DFT results

| Crystal | Space group | System | Theory | Remark | Result | expt. |
|---|---|---|---|---|---|---|
| AgAlS2 | P3m1 | +2% uniaxial strain along [1-100], other dimensions held | r²SCAN | - | lowest zone-centre optic mode frequency (negative when imaginary) 27.23 cm-1; average high-frequency dielectric constant 6.757; long-wavelength index of refraction (isotropic average) 2.599 | unstrained AgAlS2 (chalcopyrite, I-42d): refractive index = 2.3 |
| WSeO6 | P4/mmm, No. 123 | - | PET-OMat-S (machine-learned potential) | - | lowest zone-centre optic mode frequency (negative when imaginary) -282.5 cm-1 | - |
| TlPI4 | Cmmm, No. 65 | - | PBEsol | - | lowest zone-centre optic mode frequency (negative when imaginary) -96.54 cm-1 | - |
| GaAlSe3 | R-3, No. 148 | - | PBEsol | - | lowest zone-centre optic mode frequency (negative when imaginary) 62.82 cm-1 | - |
| W2MoSe9 | P-3m1 | - | PET-MAD-S 1.6 (machine-learned potential) | - | lowest zone-centre optic mode frequency (negative when imaginary) -61.52 cm-1 | - |
| Zn2HfSiO6 | R3, No. 146 | - | PBEsol | - | lowest zone-centre optic mode frequency (negative when imaginary) 66.73 cm-1 | - |
| SnPtS4 | P2/m | +1% biaxial strain in the (100) plane | PBE+D3(BJ) | - | lowest zone-centre optic mode frequency (negative when imaginary) 100.5 cm-1 | - |
| SiGe | P3m1 | +2% uniaxial strain along [0001] | Tersoff (force field) | - | lowest zone-centre optic mode frequency (negative when imaginary) 105.8 cm-1 | - |
| wurtzite GaN | P63mc | -1% uniaxial strain along [1-100] | GFN1-xTB (tight binding) | - | lowest zone-centre optic mode frequency (negative when imaginary) 97.21 cm-1 | - |
| trigonal Te | P3221 | +1.2% uniaxial strain along [0001] | rev-vdW-DF2 | - | lowest zone-centre optic mode frequency (negative when imaginary) 77.49 cm-1 | - |
| cubic Na3PSe4 | I-43m | - | PBEsol | - | lowest zone-centre optic mode frequency (negative when imaginary) 61.32 cm-1 | - |
| NbVN2 | Pmm2, No. 25 | +1.6% biaxial strain in the (001) plane, other dimensions held | r²SCAN | - | lowest zone-centre optic mode frequency (negative when imaginary) 254.7 cm-1 | - |
| germanium selenide | - | ultrathin sheet, -2% biaxial strain in its plane | PET-OMat-S (machine-learned potential) | doubtful: it relaxed to a cell whose proportions differ from the given one's by over 8% | lowest zone-centre optic mode frequency (negative when imaginary) 70.33 cm-1 | - |
| HfSSe | P3m1 | +1.5% biaxial strain in the (0001) plane, other dimensions held | PBE+D3(BJ) | - | lowest zone-centre optic mode frequency (negative when imaginary) 110.3 cm-1 | - |
| Li5TaS5 | C2/m, No. 12 | - | MACE-MPA-0 (machine-learned potential) | - | lowest zone-centre optic mode frequency (negative when imaginary) -86.62 cm-1 | - |
| ordered Sn0.25Si0.75 | Fmm2, No. 42 | -0.75% biaxial strain in the (010) plane | GFN1-xTB (tight binding) | - | lowest zone-centre optic mode frequency (negative when imaginary) 71.22 cm-1 | - |
| TiSnSe4 | - | sheet | PET-OMat-S (machine-learned potential) | - | lowest zone-centre optic mode frequency (negative when imaginary) -85.70 cm-1 | - |
| ordered ZnS0.6Te0.4 | I4/mmm, No. 139 | - | PET-OMat-S (machine-learned potential) | - | lowest zone-centre optic mode frequency (negative when imaginary) -130.0 cm-1 | - |
| ordered Sc0.6In0.4N | I4/mmm, No. 139 | - | PBE | - | lowest zone-centre optic mode frequency (negative when imaginary) 93.88 cm-1 | - |
| gallium selenide | - | ultrathin sheet, +1.5% uniaxial strain along a shortest lattice vector, other dimensions held | r²SCAN | - | lowest zone-centre optic mode frequency (negative when imaginary) 55.86 cm-1 | - |
| YScIn4N6 | Cm | - | PET-OMAD-S (machine-learned potential) | - | lowest zone-centre optic mode frequency (negative when imaginary) 90.40 cm-1 | - |
| half-Heusler yttrium platinum bismuthide | - | -0.8% uniaxial strain along [001] | PBEsol | - | lowest zone-centre optic mode frequency (negative when imaginary) 116.7 cm-1 | - |
| Sb2VFeO6 | R3, No. 146 | - | PET-OMat-S (machine-learned potential) | not the ground state | lowest zone-centre optic mode frequency (negative when imaginary) -135.7 cm-1 | - |
| In8Te2Se5S | P3m1, No. 156 | - | PET-MAD-S 1.6+D3(BJ) (machine-learned potential) | - | lowest zone-centre optic mode frequency (negative when imaginary) 11.58 cm-1 | - |
| Lu3InN4 | I4/mmm, No. 139 | - | PBEsol | - | lowest zone-centre optic mode frequency (negative when imaginary) 117.5 cm-1 | - |
| Sb2Te2S | R3m, No. 160 | - | MACE-MPA-0+D3(BJ) (machine-learned potential) | - | lowest zone-centre optic mode frequency (negative when imaginary) 59.67 cm-1 | - |
| NiSi3P4 | I-42m | at 4 GPa | PBE | - | lowest zone-centre optic mode frequency (negative when imaginary) 127.8 cm-1 | - |
| Ta4Ge3C | Pm, No. 6 | - | PET-OMAD-S (machine-learned potential) | - | lowest zone-centre optic mode frequency (negative when imaginary) -141.1 cm-1 | - |
| Sn2CGe | Pmm2, No. 25 | - | PET-OMAD-S (machine-learned potential) | - | lowest zone-centre optic mode frequency (negative when imaginary) 56.33 cm-1 | - |
| rutile-type ruthenium dioxide | - | +0.5% uniaxial strain along [001] | GFN1-xTB (tight binding) | - | lowest zone-centre optic mode frequency (negative when imaginary) 151.4 cm-1 | - |
| Mg4HgO5 | Immm | - | LDA | - | lowest zone-centre optic mode frequency (negative when imaginary) -84.44 cm-1 | - |
| Cd2SeTe | P3m1 | at 2 GPa | PET-OMAD-S (machine-learned potential) | - | lowest zone-centre optic mode frequency (negative when imaginary) 24.15 cm-1 | - |